DFT results

Compound  Space group  System  Functional  Remark  Surface energy [J/m²]
Ta3Mo  Immm  (110) surface  r2SCAN  -  3.04
V3Si  P42/n  (310) surface  r2SCAN  -  2.52
Zn2Sn2AsP3  C2  (100) surface  r2SCAN  may be polar  1.00
β-Bi2Ti4O11  -  (40-3) face  r2SCAN  -  0.78
Ga16Ge7CS8  I-4  (100) face  r2SCAN  -  0.69
ZnAl2GeN4  I-42m  (103) face  r2SCAN+rVV10  -  2.87
MgSnAsP  I2_12_12_1  (012) face  r2SCAN  -  0.75
Hf-Zn-Al compound Hf2ZnAl3  R-3m  (11-20) face  r2SCAN  -  1.94
strontium aluminum oxide (Sr3Al2O6)  R-3  (0001) face  r2SCAN  -  1.12
Mg16OTe8S7  I-4  (114) face  r2SCAN  -  0.48
zirconium zinc oxide (Zr3ZnO)  Cmcm  (001) face  LDA  -  2.09
lanthanum mercury oxide (La3HgO2)  P-3m1  (01-13) face  r2SCAN  -  0.73
FeSi-type RuSi  P2_13  (210) face  r2SCAN  -  2.46
ordered MgGa2Sn0.75Si0.25N4  I-4m2  (114) face  r2SCAN  -  1.93
zirconium selenide (Zr2Se)  Pnma  (101) face  r2SCAN  -  1.40
MgZn4O5  Cmc21  (100) surface  r2SCAN  -  1.20
Th-Tl compound Th2Tl  I4/mcm  (111) face  PBEsol  -  1.19
SiC6As2H18Cl4  P2_1/c  (111) face  r2SCAN+rVV10  -  0.14
NaBS2  R-3c  (12-32) face  r2SCAN  perhaps lowered by a distortion  0.24
tantalum iridium silicide (TaIrSi)  Pnma  (210) face  r2SCAN+rVV10  -  2.80
B1 YSb  -  (100) face  r2SCAN  -  0.60
magnesium zinc tin oxide (MgZnSnO4)  Imma  (121) face  r2SCAN  -  1.58
hafnium manganese arsenide (HfMnAs)  Pnma  (101) face  r2SCAN+rVV10  -  2.10
calcium boride (CaB4)  P4/mbm  (201) face  r2SCAN+rVV10  -  2.04
Y-Ag compound YAg2  I4/mmm  (110) face  r2SCAN  -  1.04
iron aluminum germanide (Fe3Al2Ge)  P-3m1  (10-12) face, non-spin-polarized  r2SCAN+rVV10  -  2.62
LiCd2InSe4  Pmn21  (120) surface  r2SCAN  -  0.35
potassium lead phosphide (KPbP)  P6_3mc  (10-16) face  r2SCAN+rVV10  perhaps lowered by a distortion  0.63
NaGeAs  P6_3mc  (10-12) face  r2SCAN  may be polar  0.66
thallium molybdenum telluride (TlMo3Te3)  P6_3/m  (23-50) face  r2SCAN+rVV10  -  0.32
HfGeS3  Pnma  (103) face  r2SCAN+rVV10  -  0.22
barium palladium silicide (BaPdSi)  P2_13  (110) face  r2SCAN  -  0.88